{"compound": "cobalt disilicide", "space_group": "Fm-3m, #225", "system": "fluorite structure, hydrostatically stretched to 2 GPa tension then sheared on (001) along [110], all other stresses relaxed, zero strain and stress at the stretched state", "method": "DFT-r2SCAN", "frequency of the softest non-translational phonon mode in a small supercell under 10.5% shear strain (negative values denote imaginary modes) [THz]": 0.94}
{"compound": "bare TiN(100)", "system": "surface Ti atom (bonded to 5 N, and to Si of the adsorbate; level with the adsorbate-free surface's top heavy atom) beside the adsorbed product of the step SiH(NMe2)3 → SiH(NMe2)2* + NMe2*, coverage 0.86 per nm²", "method": "r2SCAN ΔSCF on r2SCAN+rVV10 geometries", "remark": "its lab check passed, but had no case like this; the program warned about the relaxation's electronic state; the product may have lower forms", "XPS chemical shift of Ti 2p3/2 from the substrate component [eV]": 0.05, "initial-state component of the Ti 2p3/2 binding energy shift with respect to the substrate line [eV]": 0.00, "relaxation contribution to the Ti 2p3/2 chemical shift with respect to the substrate peak [eV]": 0.05}
{"compound": "amorphous Na2Si2O5", "system": "reaction Si-O + HF → Si-F + H-O of one molecule with one Si-O bond, at one 1.67 Å bond picked as typical, with the attacked Si bonded to 4 O, and the leaving O to 2 Si at an angle of 128° to the bond", "method": "PBE0-D3(BJ) on r2SCAN+rVV10 geometries", "remark": "barely checked against measurements; a learned potential made the glass; other bonds change too; probably about 0.2 eV too low, to judge by coupled cluster on molecules; the search is unsure in glasses with a metal; the highest of 2 saddles; includes the molecule's move from another atom, where it may react more easily", "activation energy relative to the molecule's lowest-energy state next to the bond [eV]": 1.73}
{"compound": "hydroxylated monoclinic HfO2(001), with 7.6 bridging OH per nm²", "system": "surface O atom (bonded to 2 Hf, and to Cl of the adsorbate; level with the adsorbate-free surface's top heavy atom) beside reacted ClF3 (split into ClF2 (on Hf and O) and F (on Hf)), coverage 0.95 per nm²", "method": "r2SCAN on r2SCAN+rVV10 geometries", "remark": "other products may be lower; less sure, as electrons probably drifted into a level that the hole pulls down", "Bader charge on O in the core-hole state, including the charge of the hole [e]": -0.56}